Computed values

compound	symmetry	functional	remark	maximum zone-center phonon frequency (no LO-TO splitting) [1/cm]
CaIrCuZn	R3m	HSE06	without LO-TO splitting	236